First-principles data

## bare Ru(0001), reaction C6H13S* → C6H12 + SH* at a full inhibitor layer of hexanethiol (bound by HexSH → C6H13S* + ½ H2; 5.7 per nm²), 1.57 nm² cell
rev-vdW-DF2//r²SCAN+rVV10 results
remark: r2SCAN+rVV10 missed its lab check on layers' densities and losses; other bonds change too
E_rxn, separated final state: 1.79 eV
desorption energy E_des of the gas-phase product: 0.46 eV

## conversion of the ring species cyclo[CCH2CH(O)CHCHCH]* to cyclo[CCHCH(O)CHCHCH]* with release of H* onto Mo(110)
optB88-vdW//rev-vdW-DF2 results
remark: not checked against measurements
ΔE of reaction with adsorbates at infinite separation: -0.23 eV